(110) V2YLaO8 surface (space group I-4m2), 2 O termination above LaV, from the bulk band edges
functional: r2SCAN
valence band maximum below the vacuum level: 7.5 eV

zinc-blende Si0.5Ge0.5 (space group F-43m), H–O complex (H_i–O_i), ordered arrangement of the alloy atoms
functional: HSE06
remark: shallow levels aren't counted
maximum stable charge: 1 e
q_min (most negative stable charge): -1 e

(010) Ba2Sb3 surface (space group P21/c), Sb termination above Sb (out of BaSb), Ba (out of BaSb) and Sb, from the bulk band edges
functional: HSE06
valence band maximum below the vacuum level: 3.7 eV

wurtzite BAs (space group P63mc), (10-10) surface, ending in BAs over BAs
functional: r2SCAN
shift of the outer B atoms toward the vacuum, relative to the slab midplane: -0.38 Å
shift of the outer As atoms toward the vacuum, relative to the slab midplane: 0.06 Å

RuSe2 (space group Pa-3), Se-site Sb (Sb_Se), in the growth limit that most favours this defect
functional: r2SCAN with HSE06 band edges
ΔEf(q = 0) with the Fermi energy at the VBM: 2.01 eV
ΔEf(q = -1) with the Fermi energy at the VBM: 2.05 eV

tetragonal YSi2, Ta in dilute solid solution
functional: r2SCAN
remark: it replaces Si
heat of solution ΔH_sol at the solubility limit: 2.82 eV
misfit volume ΔV: 9.9 Å³ per solute atom
maximum binding energy between the solute and a neighbouring vacancy: 0.90 eV

Sc3SeS3 (space group I4132), neutral missing S atom (v_S), S-rich
functional: r2SCAN
E_form: 4.6 eV

ZrSiTe4 (space group Cmc21)
functional: r2SCAN+rVV10
layer thickness between outermost atomic planes: 7.40 Å
basal spacing of the crystal: 8.05 Å
shortest interlayer contact: 3.65 Å